DFT results

compound, case, theory, remark, cross-section at the top of the only O K-edge NEXAFS peak [Mb]
low-density amorphous InGaZnO4 (5.24 g/cm³), "mean spectrum of 8 random O atoms, defect-free, quenched sample 4, 1 eV broadening, energy scale calibrated to ZnO's measured peak", LAK with a full core hole on r2SCAN geometries, not checked against measurements; a learned potential made the glass, 0.92